Simulation summary

| Formula | Symmetry | Case | Theory | Remark | Result |
|---|---|---|---|---|---|
| SrThBr6 | - | sulfur on the bromine site (SBr) (next to 2 Th) in a sheet, 1 out of 24 | HISS | - | calculated gap between filled and empty levels 2.406 eV; net spin moment of the cell 1 μB; largest spin moment on one atom 0.759 μB |
| triclinic In6PAsSb4 | P1, no. 1 | - | DFT (LDA) | - | calculated gap between filled and empty levels 0.000 eV |
| trigonal RbScFeCl6 | P312, no. 149 | - | M11 | - | calculated gap between filled and empty levels 10.36 eV; largest spin moment on one atom 3.724 μB |
| MgGeAs2 | I-42d | Ti substituting for Mg, 1 in 8 | GW (G0W0@r2SCAN) | - | calculated gap between filled and empty levels 0.515 eV |
| In6GaNAs6 | Cm | neutral In vacancy (site 5 of 6), 42-atom cell | HSE12s | doubtful: the moment doesn't fit the electron count, so bands are partly filled on this k-mesh | calculated gap between filled and empty levels 0.000 eV; net spin moment of the cell 1.5 μB; largest spin moment on one atom 0.131 μB |
| monoclinic Mg5CuO6 | C2/m, no. 12 | - | HISS | - | calculated gap between filled and empty levels 4.529 eV; largest spin moment on one atom 0.792 μB |
| orthorhombic ordered PbS0.75Se0.25 | Pmm2, no. 25 | neutral selenium vacancy defect (VSe), 32-atom host supercell | HISS | - | calculated gap between filled and empty levels 0.000 eV |
| cubic Li9NS3 | Pm-3m, no. 221 | neutral antisite nitrogen on the sulfur sublattice (NS), 52-atom host supercell | DD-r2SCANH | - | calculated gap between filled and empty levels 2.752 eV; net spin moment of the cell 1 μB; largest spin moment on one atom 0.547 μB |
| monoclinic WMoSSe3 | P2_1/m, no. 11 | neutral tungsten vacancy defect (VW), 24-atom host supercell | DFT (LDA) | - | calculated gap between filled and empty levels 0.000 eV |
| trigonal InGa2PAs2 | P3m1, no. 156 | - | MS-B86bl | - | calculated gap between filled and empty levels 0.180 eV |
| rock-salt SnTe | Fm-3m | Co substituting for Sn, 1 in 16 | DFT (PBEsol) | - | calculated gap between filled and empty levels 0.000 eV |
| Al6P2AsSb3 | P3m1 | - | SOGGA | - | calculated gap between filled and empty levels 0.109 eV |
| In2Al2PSb3 | Pm | neutral Sb vacancy (site 1 of 3), 32-atom cell | r2SCAN+D3(BJ) | - | calculated gap between filled and empty levels 0.000 eV |
| BaCuCrTe3 | P21/m | neutral Te interstitial, 24-atom cell | DFT (LDA) | - | calculated gap between filled and empty levels 0.000 eV |
| trigonal Hf3TiS2Se6 | P3m1, no. 156 | neutral hafnium vacancy defect (VHf) (site 1 of 3), 48-atom host supercell | DFT (PBEsol) | doubtful: the moment doesn't fit the electron count, so bands are partly filled on this k-mesh | calculated gap between filled and empty levels 0.000 eV |
| rhombohedral InGa5Sb6 | R3, no. 146 | selenium on the antimony site (SeSb) (site 4 of 4), 1 out of 24 | mBEEF | - | calculated gap between filled and empty levels 0.000 eV |
| rhombohedral Mo3Te4 | R-3, no. 148 | - | HSE12s | doubtful | calculated gap between filled and empty levels 0.112 eV |
| SnSe5 | C2/m | Al substituting for Sn, 1 in 6 | rVV10 | - | calculated gap between filled and empty levels 0.000 eV |
| Hg4ZnSe2Te3 | Cm | - | MS1 | - | calculated gap between filled and empty levels 0.000 eV |
| trigonal Mg3Nb6O11 | P-3m1, no. 164 | titanium on the niobium site (TiNb), 1 out of 12 | DFT (PBEsol) | doubtful: the moment doesn't fit the electron count, so bands are partly filled on this k-mesh | calculated gap between filled and empty levels 0.000 eV |
| monoclinic In5GaP3As3 | Pm, no. 6 | neutral native gallium interstitial (Ga_i), 24-atom host supercell | hybrid DFT (HSE06) | - | calculated gap between filled and empty levels 0.000 eV |
| GeAs2Te4 | R-3m | V substituting for Te (3-fold site), 1 in 16 | sX-LDA | doubtful: the moment doesn't fit the electron count, so bands are partly filled on this k-mesh | calculated gap between filled and empty levels 0.000 eV; net spin moment of the cell 3.591 μB; largest spin moment on one atom 2.755 μB |
| orthorhombic MgB4 | Pnma, no. 62 | tantalum on the magnesium site (TaMg), 1 out of 8 | HSEsol | doubtful: the moment doesn't fit the electron count, so bands are partly filled on this k-mesh | calculated gap between filled and empty levels 0.000 eV; net spin moment of the cell 0.750 μB; largest spin moment on one atom 0.333 μB |
| triclinic Sb2SeTe2 | P-1, no. 2 | iodine on the selenium site (ISe) (6-fold site), 1 out of 6 | HSE06+D3(BJ) | - | calculated gap between filled and empty levels 0.000 eV |
| tetragonal ReGaSi | P4/nmm, no. 129 | - | AM05 | - | calculated gap between filled and empty levels 0.169 eV |
| beta-Ge3N4 | P6_3/m, no. 176 | nickel on the germanium site (NiGe), 4.17% Ni substitution | hybrid DFT (HSE06) | - | calculated gap between filled and empty levels 0.743 eV; net spin moment of the cell 4 μB; largest spin moment on one atom 1.909 μB |
| tetragonal Rb2KMnF6 | I4/m, no. 87 | - | hybrid DFT (HSE06) | - | calculated gap between filled and empty levels 3.745 eV; largest spin moment on one atom 3.473 μB |
| BaH2TeO2F4 | Pmn21 | Sb substituting for Te, 1 in 4 | RS-DDH | - | calculated gap between filled and empty levels 3.858 eV; net spin moment of the cell 1 μB; largest spin moment on one atom 0.205 μB |
| tetragonal Hg2Zn2SeTe3 | P-4m2, no. 115 | vanadium on the zinc site, 1 out of 8 | DFT (LDA) | - | calculated gap between filled and empty levels 0.000 eV |
| orthorhombic Ta2O5 | Cmcm, no. 63 | neutral tantalum vacancy defect (VTa), 42-atom host supercell | hybrid DFT (HSE06) | - | calculated gap between filled and empty levels 2.228 eV; net spin moment of the cell 1 μB; largest spin moment on one atom 0.525 μB |
| monoclinic Mg3Y2Si3N8 | Pm, no. 6 | neutral native yttrium interstitial (Y_i), 32-atom host supercell | PBE0 | - | calculated gap between filled and empty levels 1.723 eV; net spin moment of the cell 1 μB; largest spin moment on one atom 0.095 μB |
| trigonal InSb2Se3 | P-3m1, no. 164 | neutral native antimony interstitial (Sb_i), 48-atom host supercell | HSE06+D3(BJ) | - | calculated gap between filled and empty levels 0.000 eV |